Computed values

At the DFT-PBE level, a neutral C interstitial in rock-salt HfN (Fm-3m) (32-atom cell) shows a density of electronic states g(E) within roughly 0.4 eV on either side of the Fermi level of 0.263 states/eV per atom.

At the DFT (LDA) level, Al₂B₂PN₃ (P6̄m2) (remark: doubtful: it includes the strain energy of another functional's geometry) shows an E_f of 0.79 eV per atom.